Computed values

DFT-r2SCAN predicts that an O atom (bonded to 1 Ga and 3 Zn; 2.87 Å from the defect) at an O vacancy (charge 0; the missing O was bonded to 1 Ga and 3 Zn; nearest metals Ga at 1.6 Å, Zn at 1.8 Å, Zn at 1.8 Å, Zn at 3.1 Å and Ga at 3.4 Å) in a-InGaZnO4 (cooling rate 3 K/ps) (remark: such values missed their lab check; a learned potential made the glass) has an electric quadrupole coupling constant C_Q of the O-17 nucleus of 1.68 MHz and an asymmetry parameter of the nuclear quadrupole interaction of 0.18.